r2SCAN gives ordered Cd₀.₆Hg₀.₄S₀.₆Te₀.₄ (space group I-4m2, tetragonal) an elastic stiffness constant C33 of 58.52 GPa, an elastic stiffness constant C44 of 13.53 GPa, a Voigt-Reuss-Hill Poisson ratio ν_VRH of 0.385, a polycrystalline longitudinal elastic wave velocity vl of 3.309 km/s, a shear sound speed (polycrystalline) of 1.433 km/s and a Debye characteristic temperature from elastic data of 156.3 K.
r2SCAN gives Mg5PbSSe5 (space group R3) an elastic stiffness constant C33 of 55.22 GPa, an elastic stiffness constant C44 of 15.28 GPa, a Voigt-Reuss-Hill Poisson ratio ν_VRH of 0.364, a polycrystalline longitudinal elastic wave velocity vl of 4.053 km/s, a shear sound speed (polycrystalline) of 1.876 km/s and a Debye characteristic temperature from elastic data of 209.1 K.
HSE06 gives LiAgGa₂Se₄ (space group I-4, tetragonal) an elastic stiffness constant C33 of 60.42 GPa, an elastic stiffness constant C44 of 27.66 GPa, a Voigt-Reuss-Hill Poisson ratio ν_VRH of 0.311, a polycrystalline longitudinal elastic wave velocity vl of 3.847 km/s, a shear sound speed (polycrystalline) of 2.014 km/s and a Debye characteristic temperature from elastic data of 231.7 K.
PBEsol predicts that Ti₃Mo₂Ru₅ (space group P4/mmm, tetragonal) has an elastic stiffness constant C33 of 374.2 GPa, an elastic stiffness constant C44 of 110.5 GPa, a Voigt-Reuss-Hill Poisson ratio ν_VRH of 0.318, a polycrystalline longitudinal elastic wave velocity vl of 6.409 km/s, a shear sound speed (polycrystalline) of 3.311 km/s and a Debye characteristic temperature from elastic data of 455.3 K.
r²SCAN+D3(BJ) gives TaPtSSe₃ (space group P3m1, trigonal) an elastic stiffness constant C33 of 34.95 GPa, an elastic stiffness constant C44 of 12.84 GPa and a Voigt-Reuss-Hill Poisson ratio ν_VRH of 0.255.
PBEsol+D3(BJ) predicts that SiSe₂ (space group P-3m1, trigonal) has an elastic stiffness constant C33 of 55.95 GPa, an elastic stiffness constant C44 of 18.61 GPa and a Voigt-Reuss-Hill Poisson ratio ν_VRH of 0.225.
PBEsol gives ZrNi₄Zn₂Ge (space group P4/mmm, tetragonal) an elastic stiffness constant C33 of 183.3 GPa, an elastic stiffness constant C44 of 72.14 GPa, a Voigt-Reuss-Hill Poisson ratio ν_VRH of 0.371, a polycrystalline longitudinal elastic wave velocity vl of 5.161 km/s, a shear sound speed (polycrystalline) of 2.336 km/s and a Debye characteristic temperature from elastic data of 335.6 K.
r2SCAN gives TaIr₃Al₂ (space group P4/mmm, tetragonal) an elastic stiffness constant C33 of 430.4 GPa, an elastic stiffness constant C44 of 159.5 GPa, a Voigt-Reuss-Hill Poisson ratio ν_VRH of 0.274, a polycrystalline longitudinal elastic wave velocity vl of 5.411 km/s, a shear sound speed (polycrystalline) of 3.021 km/s and a Debye characteristic temperature from elastic data of 413.2 K.
r2SCAN gives ZrNbPd12Sb2 (space group I4/mmm) an elastic stiffness constant C33 of 250.2 GPa, an elastic stiffness constant C44 of 83.54 GPa, a Voigt-Reuss-Hill Poisson ratio ν_VRH of 0.342, a polycrystalline longitudinal elastic wave velocity vl of 4.820 km/s, a shear sound speed (polycrystalline) of 2.360 km/s and a Debye characteristic temperature from elastic data of 313.4 K.
HSE06 predicts that KIrS₂ (space group R-3m, rhombohedral) has an elastic stiffness constant C33 of 91.70 GPa, an elastic stiffness constant C44 of 35.45 GPa, a Voigt-Reuss-Hill Poisson ratio ν_VRH of 0.259, a polycrystalline longitudinal elastic wave velocity vl of 4.741 km/s, a shear sound speed (polycrystalline) of 2.705 km/s and a Debye characteristic temperature from elastic data of 330.1 K.
optPBE-vdW gives KAlSe2 (space group I4/mcm) an elastic stiffness constant C33 of 87.86 GPa, an elastic stiffness constant C44 of 15.44 GPa, a Voigt-Reuss-Hill Poisson ratio ν_VRH of 0.232, a polycrystalline longitudinal elastic wave velocity vl of 3.768 km/s, a shear sound speed (polycrystalline) of 2.227 km/s and a Debye characteristic temperature from elastic data of 245.3 K.
vdW-DF-cx gives ordered Sr₀.₂₅Ca₀.₇₅Mg (space group P4/mmm, tetragonal) an elastic stiffness constant C33 of 35.39 GPa, an elastic stiffness constant C44 of 23.60 GPa, a Voigt-Reuss-Hill Poisson ratio ν_VRH of 0.235, a polycrystalline longitudinal elastic wave velocity vl of 4.745 km/s, a shear sound speed (polycrystalline) of 2.792 km/s and a Debye characteristic temperature from elastic data of 290.8 K.
HSE06 gives MgCo₄In₃ (space group P4/mmm, tetragonal) an elastic stiffness constant C33 of 239.5 GPa, an elastic stiffness constant C44 of 102.3 GPa, a Voigt-Reuss-Hill Poisson ratio ν_VRH of 0.244, a polycrystalline longitudinal elastic wave velocity vl of 5.447 km/s, a shear sound speed (polycrystalline) of 3.169 km/s and a Debye characteristic temperature from elastic data of 432.3 K.
vdW-DF2 gives MgP₂O₆ (space group P-31m, trigonal) an elastic stiffness constant C33 of 226.6 GPa, an elastic stiffness constant C44 of 66.29 GPa, a Voigt-Reuss-Hill Poisson ratio ν_VRH of 0.229, a polycrystalline longitudinal elastic wave velocity vl of 9.055 km/s, a shear sound speed (polycrystalline) of 5.368 km/s and a Debye characteristic temperature from elastic data of 845.7 K.
r2SCAN gives Ti₃Pt₁₂Cu (space group P4/mmm, tetragonal) (at the lattice parameters of Mn₃Pt₁₂Cu) an elastic stiffness constant C33 of 361.2 GPa, an elastic stiffness constant C44 of 128.4 GPa, a Voigt-Reuss-Hill Poisson ratio ν_VRH of 0.321, a polycrystalline longitudinal elastic wave velocity vl of 4.745 km/s, a shear sound speed (polycrystalline) of 2.438 km/s and a Debye characteristic temperature from elastic data of 331.1 K.
PBEsol predicts that Fe₂NiZnC (space group P4/mmm, tetragonal) has an elastic stiffness constant C33 of 372.6 GPa, an elastic stiffness constant C44 of 66.22 GPa, a max. atomic spin moment ms of 1.354 μB, a Voigt-Reuss-Hill Poisson ratio ν_VRH of 0.307, a polycrystalline longitudinal elastic wave velocity vl of 6.586 km/s and a shear sound speed (polycrystalline) of 3.475 km/s.